First-principles data

- adsorbate-free Ta(110) surface, ordered monolayer of the thiol C7H8S (R-SH → RS* + ½ H2, R = benzyl): optB88-vdW on rev-vdW-DF2 geometries (remark: not checked against measurements; a small difference, which magnifies errors; at one density or more, a packing with broken molecules is lower, so the layer may not last) differential reaction energy per molecule from 4.35 to 5.21 molecules/nm² (negative = favorable) -1.8 eV
- hydroxylated alpha-phase Al2O3 (1-102) carrying terminal OH at 4.1 nm⁻² and bridging OH at 4.1 nm⁻², ordered monolayer of the aminosilane C10H17NSi (O-H* + R-SiMe2(NMe2) → O-SiMe2R* + HNMe2, R = phenyl): optB88-vdW on rev-vdW-DF2 geometries (remark: not checked against measurements; a small difference, which magnifies errors) differential reaction energy per molecule from 2.05 to 2.74 molecules/nm² (negative = favorable) -0.6 eV
- adsorbate-free Ir(111) surface, ordered monolayer of the phosphonic acid C6H7O3P (R-PO(OH)2 → RPO3* + H2, R = phenyl): rev-vdW-DF2 (remark: not checked against measurements; a thicker slab probably binds a little more strongly; a small difference, which magnifies errors) differential reaction energy per molecule from 3.93 to 4.49 molecules/nm² (negative = favorable) -1.5 eV, differential reaction energy per molecule from 4.49 to 5.24 molecules/nm² (negative = favorable) -1.7 eV
- bare tetragonal SrTiO3(001), SrO-ended, ordered monolayer of the amine C18H39N (R-NH2 → RNH2*, R = octadecyl): optB88-vdW on rev-vdW-DF2 geometries (remark: not checked against measurements; a small difference, which magnifies errors) differential reaction energy per molecule from 3.30 to 4.95 molecules/nm² (negative = favorable) -3.0 eV
- bare (101) surface of anatase TiO2, ordered monolayer of the phosphonic acid C11H26NO3P (R-PO(OH)2 → RPO3H* + H*, R = 11-aminoundecyl, H* on a surface anion): rev-vdW-DF2 (remark: not checked against measurements; a small difference, which magnifies errors; at one density or more, protons moved, so the layer isn't quite the equation's product) differential reaction energy per molecule from 3.45 to 5.17 molecules/nm² (negative = favorable) -2.4 eV
- bare W(110), ordered monolayer of the alkyne C20H38 (R-C≡CH → RCC* + ½ H2, R = octadecyl): rev-vdW-DF2 (remark: not checked against measurements; a small difference, which magnifies errors) differential reaction energy per molecule from 3.54 to 4.04 molecules/nm² (negative = favorable) -4.4 eV, differential reaction energy per molecule from 4.04 to 4.72 molecules/nm² (negative = favorable) -5.0 eV
- bare rutile GeO2(110), ordered monolayer of the amine C8H19N (R-NH2 → RNH2*, R = octyl): rev-vdW-DF2 (remark: not checked against measurements; sensitive to the slab's thickness; a small difference, which magnifies errors; at one density or more, not every molecule is bonded to the surface) differential reaction energy per molecule from 3.74 to 4.20 molecules/nm² (negative = favorable) -0.6 eV
- bare Au(111), ordered monolayer of the carboxylic acid C11H5F17O2 (R-COOH → RCOO* + ½ H2, R = 1H,1H,2H,2H-perfluorodecyl): rev-vdW-DF2 (remark: not checked against measurements; without the herringbone reconstruction; a small difference, which magnifies errors) differential reaction energy per molecule from 2.29 to 2.75 molecules/nm² (negative = favorable) -0.2 eV, differential reaction energy per molecule from 2.75 to 3.43 molecules/nm² (negative = favorable) -0.7 eV
- clean TiC(100) surface, ordered monolayer of the thiol C10H5F17S (R-SH → RS* + ½ H2, R = 1H,1H,2H,2H-perfluorodecyl): BEEF-vdW on rev-vdW-DF2 geometries (remark: not checked against measurements; a small difference, which magnifies errors) differential reaction energy per molecule from 2.68 to 3.06 molecules/nm² (negative = favorable) -0.2 eV, differential reaction energy per molecule from 3.06 to 3.57 molecules/nm² (negative = favorable) -1.7 eV
- adsorbate-free Ru(0001) surface, ordered monolayer of the carboxylic acid C7HF5O2 (R-COOH → RCOO* + ½ H2, R = pentafluorophenyl): BEEF-vdW on rev-vdW-DF2 geometries (remark: not checked against measurements; a small difference, which magnifies errors) differential reaction energy per molecule from 2.65 to 3.17 molecules/nm² (negative = favorable) -2.1 eV, differential reaction energy per molecule from 3.17 to 3.97 molecules/nm² (negative = favorable) -1.9 eV
- bare Pt(111), ordered monolayer of the phosphonic acid C11H25O4P (R-PO(OH)2 → RPO3H* + ½ H2, R = 11-hydroxyundecyl): optB88-vdW on rev-vdW-DF2 geometries (remark: not checked against measurements; a small difference, which magnifies errors; at one density or more, includes a rearrangement of the surface) differential reaction energy per molecule from 4.28 to 5.00 molecules/nm² (negative = favorable) -2.6 eV
- adsorbate-free Al(111) surface, ordered monolayer of the thiol C6HF5S (R-SH → RS* + ½ H2, R = pentafluorophenyl): optB88-vdW on rev-vdW-DF2 geometries (remark: not checked against measurements; a thicker slab binds a little more weakly; a small difference, which magnifies errors) differential reaction energy per molecule from 2.90 to 3.63 molecules/nm² (negative = favorable) -1.4 eV, differential reaction energy per molecule from 3.63 to 4.15 molecules/nm² (negative = favorable) -0.7 eV